DFT results

CuY2NaGe2 (space group #26) by PBEsol => net spin moment 0.00 μB/atom